First-principles data

We ran r2SCAN+rVV10 on a Ga atom (in C4H10Ga; bonded to 2 C, and to 2 O of the surface) of reacted GaEt3 (split into C4H10Ga (on O) and C2H5 (on Ga)) on bare β-Ga2O3(010) (coverage 0.73 per nm²) (remark: the surface is metastable, as it has a lower form; other products may be lower) and found that its shortest Ga-C bond distance is 1.96 Å, its longest Ga–C bond is 1.98 Å, its shortest Ga–O bond length to the surface is 1.92 Å, its length of the longest bond from gallium to surface oxygen is 1.98 Å and its perpendicular height above the outermost heavy atom of the adsorbate-free substrate is 1.5 Å.
When an adsorbed Ti monomer on Co(0001) stretched biaxially by 3% is calculated with r2SCAN+rVV10 (remark: not checked against measurements), the hopping barrier along the easiest diffusion direction is 0.151 eV.
When a bilayer of GaSe-type In2SeTe (Se-In-In-Te from the bottom) in AbbA BaaB stacking (stacking sequence read from the bottom up, capital letters denote anions) is calculated with DFT (LDA) (remark: not checked against measurements), the vertical distance between the nearest atomic planes of adjacent layers is 3.051 Å, the electrostatic potential difference (vacuum above minus vacuum below) is 450.3 mV, the interlayer shear mode of rigid layers is 12.0 cm-1 and the interlayer breathing mode frequency in the rigid-layer approximation is 24.1 cm-1.
When an N vacancy with added F near the interface of Si3N4 on the polar faces of GaN (5.1 Å into the amorphous Si3N4 from interface 1, the Ga face, (0001), of GaN against Si3N4) is calculated with DFT-r2SCAN (remark: one site in one model; includes a wider rearrangement of the stack; its rebonding leaves an atom further out short of a bond; not checked against measurements), the E$_{b}$ (>0 bound) vs. interstitial F at 4.7 Å in a-Si$_{3}$N$_{4}$, E$_{F}$ = E$_{VBM}$(GaN) is 2.45 eV.
We ran HSE06-D3(BJ)//r2SCAN+rVV10 on the reaction SiH3Cl(g) → SiH2Cl* + H* (dissociative adsorption) at two top atoms that face each other across a trough (bare Si and bare Si) on H-terminated Si(110) except at the reaction site (surface cell area 1.25 nm²) (remark: not checked against measurements) and found that its binding energy before reaction (negative if bound) is -0.37 eV and its ΔE$_{rxn}$ from the separated reactants to the product is -2.60 eV.
When Ta on Hf's site next to interstitial H in monoclinic HfO2 (P21/c) (in its lowest form at each charge) is calculated with DFT-HSE06 (remark: the pair may not be bound; not checked against measurements), the formation energy relative to the unstrained crystal at -1.5% hydrostatic volume strain, charge +2, Fermi energy at the valence band edge is -69 meV, the formation energy relative to the unstrained crystal at +1.5% hydrostatic volume strain, charge +2, Fermi energy at the valence band edge is 29 meV, the formation enthalpy change of the defect in charge state +2 with -2% equibiaxial strain in the (001) plane, Fermi energy at the valence-band edge is -192 meV, the formation enthalpy change of the defect in charge state +2 with +2% equibiaxial strain in the (001) plane, Fermi energy at the valence-band edge is 72 meV, the strain-induced shift in formation energy for charge state q = +2 with E$_{F}$ at the valence band maximum, uniaxial stress along [100], ε = -1% is -78 meV and the strain-induced shift in formation energy for charge state q = +2 with E$_{F}$ at the valence band maximum, uniaxial stress along [100], ε = +1% is 71 meV.
When GaSb (F-43m) with a substitutional carbon concentration of 1.1×10²¹ cm⁻³ (6.25% of the antimony sublattice) (ordered doping with neutral centers, lattice parameters constrained to undoped r2SCAN+rVV10 values, excluding spin-orbit coupling) is calculated with TASK on r2SCAN geometries (remark: not checked against measurements), the doping-induced valence band edge shift (aligned at the host cores) is 0.015 eV, the unfolded weight at the valence band edge E$_{v}$ is 91 %, the C character at the top of the valence band is 2.3 %, the doping-induced conduction band edge shift (aligned at the host cores) is -0.479 eV, the fraction of spectral weight preserved at the conduction band edge is 80 % and the CBM weight on C is 5.4 %.
We ran collision-limit rate theory on PBE0-D3(BJ)//ωB97X-D3(BJ) on the metathesis reaction TiH$_{2}$I$_{2}$ + BH$_{3}$ → TiH$_{3}$I + BH$_{2}$I in the gas phase (remark: not checked against measurements; no saddle was found, and the real rate may be far lower; the pair may be trapped as a complex) and found that its log10 of an upper limit on the rate constant (cm³ molecule⁻¹ s⁻¹) at 100 °C in the high-pressure limit is -25.9, its log10 of an upper limit on the rate constant (cm³ molecule⁻¹ s⁻¹) at 200 °C in the high-pressure limit is -22.2, its log10 of an upper limit on the rate constant (cm³ molecule⁻¹ s⁻¹) at 300 °C in the high-pressure limit is -19.8 and its log10 of an upper limit on the rate constant (cm³ molecule⁻¹ s⁻¹) at 400 °C in the high-pressure limit is -18.1.
We ran G₀W₀@r2SCAN + r2SCAN relaxation energies on S on O's site in alpha-quartz SiO2 (P3221) (remark: an unsure finite-size correction; the carriers may be the host's own; a charge may not be stable; the host's gap may be too narrow; not converged with the cell's size; not checked against measurements) and found that its trap level E$_{t}$ − E$_{v}$ (+1/+2) is 1.55 eV.
When the recoil ejection of Si from the surface of β-Si$_{3}$N$_{4}$(10-10) (bare, then 2 N exchanged for 3 O, 3.0/nm²) (Si launched straight out along the surface normal, 2×Si-N + 2×Si-O bonds, 0.88 Å under the highest atom, A = 1.32 nm², T = 0 K) is calculated with DFT-r2SCAN (remark: not checked against measurements), the neutral Si removal energy at frozen geometry is 17.02 eV.
When the reaction OH(surface) + HCl(g) → Cl(surface) + H2O(g) on hydroxylated α-Al2O3(1-102), with 4.1 terminal OH and 4.1 bridging OH per nm², after replacing 5.8 OH per nm² by Cl (1.22 nm² cell) is calculated with HSE06//r2SCAN+rVV10 (remark: not checked against measurements; a rebuilt layer, which a real surface needn't reach; the starting surface has a lower form), the average reaction energy from 2.5 per nm² to this coverage is 0.39 eV.
When Mg-doped monoclinic HfO$_{2}$ (P21/c) with Mg on 6.25% of cation sites and charge-compensating vacancies on 3.12% of O sites (polar-phase (111) in-plane lattice, ε$_{∥}$ = +2%, this phase in its lowest-energy epitaxial orientation, single quasirandom Hf$_{30}$Mg$_{2}$O$_{62}$ supercell) is calculated with HSE06 on r2SCAN+rVV10 geometries (remark: not checked against measurements), the HOMO energy relative to the polar Pca2_1 film, anion-aligned is -0.11 eV and the conduction band minimum relative to that of the polar Pca21 film (aligned at the anions) is -0.22 eV.
When the reaction OH* + aniline → NHPh* + H2O (surface group's replacement) on amorphous InGaZnO4 with 6.9 OH per nm² (1.16 nm² cell) is calculated with HSE06-D3(BJ)//r2SCAN+rVV10 (remark: one patch of a glass that a learned potential made), the theoretical pre-reaction bandgap of the thin slab with surface states included is 3.00 eV, the energy of the slab's highest occupied state with respect to vacuum prior to reaction is -6.69 eV and the lowest unoccupied energy level of the starting slab with respect to vacuum is -3.68 eV.
When Os migration by the vacancy mechanism in Ru2Al3 (I4/mmm) (on Ru's site, paired with a vacancy of Ru) is calculated with DFT-r2SCAN (remark: this method missed its lab check; an upper bound), the E$_{a}$ for diffusion at constant c$_{v}$ is 3.30 eV.
We ran detailed balance with unit sticking on RPBE//rev-vdW-DF2 on atomic Cl adsorbed on Al/Cu-terminated η2-CuAl(001) (axes b < c < a) (remark: the same calculation in rev-vdW-DF2 missed its lab check on binding energies) and found that its log10(k$_{des}$/s⁻¹) at 200 °C is -25.3, its log10(k$_{des}$/s⁻¹) at 300 °C is -18.4 and its log10(k$_{des}$/s⁻¹) at 400 °C is -13.7.
We ran HSE06 on r2SCAN+rVV10 geometries on an antiparallel bilayer of GaSe-type InS on SnSe2 in AbC AccA stacking (sites lettered from the bottom, anions in capitals, strained to a common lattice) (remark: not checked against measurements) and found that its theoretical energy band gap is 1.50 eV.
We ran RPBE//rev-vdW-DF2 on the reaction 3 Ni(EtCp)2(g) + 11/2 AlCl3(g) → Ni3Al(s) + 9/2 AlCl(g) + 21 C2H2(g) + 12 HCl(g) (remark: this method missed its lab check, putting depositions too far uphill) and found that its reaction energy (electronic) is 59.99 eV, its ΔG at 200 °C with each gas at 1 bar is 35.24 eV, its ΔG at 300 °C with each gas at 1 bar is 30.77 eV and its ΔG at 400 °C with each gas at 1 bar is 26.27 eV.
We ran CCSD(T)//ωB97X-D3(BJ) on gaseous Se(NH2)(NHtBu) (name: amido(tert-butylamido)selenium) (remark: not checked against measurements) and found that its ionization energy without geometry relaxation is 8.51 eV.
When a freestanding 3.02-nm-thick (0001)-oriented thin film of molybdenum monophosphide (P-6m2, hexagonal) (19 atomic layers, Mo-terminated on both sides, ordered N adlayer of 5.5 atoms/nm² on the top surface) is calculated with PBEsol + non-self-consistent spin-orbit coupling on rescaled r2SCAN geometries, the density of states at the Fermi energy per conductor atom is 0.491 states/(eV atom).
When the band of the rock of CH3 bonded to Ga (the higher in wavenumber of 2 such; one mode per cell) at the reacting site after the step GaMe3 → GaMe2* + Me* on Ru(0001) (clean) (1.0 nm² supercell) is calculated with r2SCAN+rVV10 (remark: not checked against measurements; the product may have lower forms), the integrated IR absorption intensity per cell, polarised along the surface normal is 31 km/mol.
We ran r2SCAN+rVV10 on a surface Ge atom (bonded to 3 Ge, and to P of the adsorbate; 0.5 Å below the adsorbate-free surface's top heavy atom) beside reacted PCl3 (split into Cl2P (on Ge) and Cl (on Ge)) on unpassivated germanium (100) in the p(2×2) tilted-dimer structure (surface coverage 0.78 nm⁻²) (remark: other products may be lower) and found that its shortest Ge–Ge bond is 2.44 Å, its d$_{max}$(Ge–Ge) is 2.51 Å and its substrate–adsorbate bond distance d(Ge–P) is 2.37 Å.
We ran RPBE on a single adsorbed Ag atom on θ-TaN(0001) bearing a full NH layer at the next N positions (remark: the same calculation in r2SCAN+rVV10 missed its lab check on barriers; the search for paths was incomplete; an idealized termination) and found that its hopping barrier along the easiest diffusion direction is 0.001 eV.
When an O atom (bonded to 4 In; 2.84 Å from the defect) at interstitial H (charge -1; as a hydroxyl; nearest metals Ga at 2.4 Å, In at 2.6 Å, In at 2.7 Å, In at 2.8 Å and In at 2.9 Å) in a-In-Ga-O (cation ratio In:Ga = 3:1) is calculated with HSE06 on r2SCAN geometries (remark: such values missed their lab check; a learned potential made the glass; metals trap two of the electrons, and in HSE06 such forms are almost never as stable as charge +1; includes a lasting rearrangement of the glass), the oxygen-17 quadrupolar coupling C_Q is 3.58 MHz.
We ran harmonic transition-state theory on optB88-vdW//rev-vdW-DF2 on loss of SiH$_{3}$ from adsorbed SiH$_{3}$N(CH$_{3}$)$_{2}$, giving N(CH$_{3}$)$_{2}$* and SiH$_{3}$*, on Si-terminated CoSi$_{2}$(111) already carrying 1.8 PF$_{3}$ per nm² (1.12 nm² surface supercell) (remark: the same calculation in rev-vdW-DF2 missed its lab check on clean surfaces' barriers; a lower path may have been missed; any barrier to entering the layer is left out; may be too fast, as any rise to the separated fragments isn't counted) and found that its common logarithm of the reaction probability per surface collision from the gas phase at 300 °C, layer blocking not included is -1.9.
We ran r2SCAN+rVV10 on the band of the umbrella of CH3 bonded to C (3 modes per cell) at the reacting site after the step Ru(dmbd)(CO)3 → Ru(dmbd)(CO)2* + CO* (dmbd = 2,3-dimethylbutadiene) on Al(111) (clean) (1.1 nm² supercell) (remark: such values missed their lab check in r2SCAN+rVV10; the product may have lower forms) and found that its minimum harmonic wavenumber among the band's modes is 1354 cm-1 and its harmonic frequency ω of the band's highest-frequency mode is 1398 cm-1.
We ran binary-encounter-Bethe (BEB) theory on G0W0 levels//ωB97X-D3(BJ) on gaseous TiHF3 (name: trifluorohydridotitanium) (remark: not checked against measurements) and found that its total ionization cross section at an incident electron energy of 200 eV is 6.45 Å², its total ionization cross section at an incident electron energy of 500 eV is 4.26 Å² and its total ionization cross section at an incident electron energy of 1000 eV is 2.71 Å².
We ran PBEsol ΔSCF on r2SCAN geometries on the complex formed by a substitutional N atom and a substitutional Al atom (N$_{\mathrm{C}}$–Al$_{\mathrm{C}}$) in diamond (carbon) (charge -2, atom: N with 2 C at 1.36 Å and 1 Al at 1.68 Å, part of the defect) (remark: such values missed their lab check; one k-point can split like atoms by about 0.3 eV) and found that its ΔE$_{B}$(N 1s) relative to N_C (q = +1) is -8.06 eV.
When the intermediate in the aqueous cleavage of the Si-N bond of Si(NH2)3-NH2 (a cluster model of silicon nitride) by acid hydrolysis with H3O⁺ (no further explicit waters, etchant at 1 mol/L, associative path; at this point: adduct) is calculated with B3LYP-D4/C-PCM, the Si-N bond distance (bond to the leaving group) is 1.963 Å, the Si–O bond distance (new bond) is 1.682 Å and the new bond–leaving group bond angle is 87 degrees.
When solid Os(cod)(C6H4F2) (C6H4F2 has SMILES Fc1ccc(F)cc1) (molecular crystal, space group P212121, 4 formula units per primitive cell, hypothetical packing copied from the Ru analogue) is calculated with rev-vdW-DF2 (remark: this method missed its lab check on differences between like compounds; this functional's sublimation energies depend on the pseudopotentials), the static-lattice sublimation energy is 106.3 kJ mol⁻¹, the ΔH$_{sub}$(298 K) estimated as ΔE$_{static}$ − 2RT is 101.3 kJ mol⁻¹, the intermolecular cohesive energy (molecules fixed in their crystal conformation) is 107.6 kJ mol⁻¹ and the ΔE$_{intra}$ (crystal conformation → relaxed gas-phase conformation) is -1.3 kJ mol⁻¹.
When the reaction Rh(EtCp)(cod)* → Rh(cyclo[C(CHCH3)CHCHCHCH])(cod)* + H* on Rh(100) (cod: 1,5-cyclooctadiene) is calculated with optB88-vdW//rev-vdW-DF2 (remark: the same calculation in rev-vdW-DF2 missed its lab check), the E$_{a}$,app (from the gas-phase reactant) is -1.66 eV.
We ran r2SCAN on r2SCAN+rVV10 geometries on a free-standing (001) slab of polar orthorhombic (Pca21) ZrO$_{2}$ with 6 cation layers (bulk polarization along c, 1×2 supercell (53 Å²) containing 1 Be in place of Zr in the central layers and 1 O vacancy, with 2 OH⁻ bound to the positive termination and as many H⁺ to the negative) (remark: not checked against measurements; includes a rearrangement of a face) and found that its solution energy per beryllium atom from wurtzite BeO, releasing monoclinic ZrO$_{2}$ is 1.350 eV per Be.
When an O atom (neighbours Ga at 1.83 Å (which has 4 O), In at 2.10 Å (5 O), In at 2.26 Å (5 O)) in a-In-Ga-O (cation ratio In:Ga = 1:2) (sample 4, generated by quenching, no defect introduced, smeared by 1 eV, energy axis anchored to the peak position measured for ZnO) is calculated with r2SCAN with a full core hole (remark: such values missed their lab check; a learned potential made the glass), the O K-edge absorption onset at a cross section of 0.25 Mb is 532.15 eV, the O K-edge XAS centroid (528–548 eV) is 538.04 eV, the 1st peak energy in O K-XANES (of 3 peaks) is 533.6 eV, the E$_{peak}$ (O K-edge XAS, 2nd of 3 peaks) is 536.0 eV and the energy of the 3rd of 3 peaks in the O K-edge XAS spectrum is 544.7 eV.